compound & symmetry & system & method & remark & defect formation enthalpy ΔH$_{f}$ [eV] \\
\hline
Ga$_{6}$P$_{3}$As$_{2}$Sb & Pm & neutral antisite Sb on the As sublattice (site 1 of 2), 24-atom supercell, referenced to the pure elements & AM05 & doubtful: it includes the strain energy of another functional's geometry & 0.6 \\
ordered MgIn$_{0.5}$Ga$_{0.5}$ & P4/mmm & neutral Ga-site vacancy, 32-atom supercell, referenced to the pure elements & rVV10 & - & 0.6 \\
ordered Ge$_{0.5}$Si$_{0.5}$O$_{2}$ & I4$_{1}$md & neutral antisite Si on the Ge sublattice, 48-atom supercell, referenced to the pure elements & HSE06 & doubtful: it includes the strain energy of another functional's geometry & -3.1 \\
TiW & R3 & neutral interstitial H atom, W-rich environment, 32 atoms per supercell & r²SCAN & - & -0.7 \\
La3Sb2S & P-3m1 & neutral S vacancy, 24-atom cell, from the pure elements & r²SCAN & - & 5.3 \\
Ba2V2O5 & P4/mmm & neutral Ba vacancy (12-fold site), 36-atom cell, from the pure elements & HSE06 & doubtful: it includes the strain energy of another functional's geometry & -3.3 \\
Hf$_{4}$PdCu & P4/mmm & neutral interstitial H atom, 54-atom supercell, referenced to the pure elements & LDA & doubtful: it includes the strain energy of another functional's geometry & -1.1 \\
Pt$_{7}$Cu$_{4}$ & P$\bar{1}$ & neutral Pt-site vacancy (site 2 of 4), Cu-rich environment, 33 atoms per supercell & SevenNet-0 (machine-learned potential) & - & 0.9 \\
Rh$_{4}$CuZn$_{3}$ & I4/mmm & neutral antisite Rh on the Zn sublattice (site 2 of 2), 32-atom supercell, referenced to the pure elements & r²SCAN & - & 1.2 \\
Hg$_{2}$Zn$_{5}$S$_{6}$Se & P1 & neutral Zn-site vacancy (site 3 of 5), 28-atom supercell, referenced to the pure elements & LDA & doubtful: it includes the strain energy of another functional's geometry & 3.8 \\
LaRh2PtB & P4/mmm & neutral B vacancy, 30-atom cell, from the pure elements & r²SCAN & - & 0.9 \\
RbC$_{2}$N$_{2}$I$_{3}$ & Pmmn & neutral N-site vacancy, 32-atom supercell, referenced to the pure elements & LDA & doubtful: it includes the strain energy of another functional's geometry & 4.5 \\
NbTi$_{5}$C$_{6}$ & P$\bar{3}$m1 & neutral interstitial O atom, 48-atom supercell, referenced to the pure elements & PBEsol & - & 2.1 \\
BaPdAgSb$_{2}$ & P4/nmm & neutral antisite Sb on the Ag sublattice, 30-atom supercell, referenced to the pure elements & r2SCAN+SOC & doubtful: it includes the strain energy of another functional's geometry & 1.0 \\
TiPdNi$_{4}$ & F$\bar{4}$3m & neutral Pd-site vacancy, 24-atom supercell, referenced to the pure elements & LDA & doubtful: it includes the strain energy of another functional's geometry & 2.7 \\
ordered HfS$_{1.5}$Se$_{0.5}$ & - & neutral Se-site vacancy (site 2 of 2) in a sheet, 36-atom supercell, referenced to the pure elements & r2SCAN+rVV10 & doubtful: it includes the strain energy of another functional's geometry & 3.7 \\